Simulation summary

According to r2SCAN, Hf4ZrRh5 (P4/mmm) has a N(E_F) of 0.78 per eV per atom.
At the r2SCAN level, Ca3Ag3AsP2 (P-62m) shows a N(E_F) of 0.003 per eV per atom.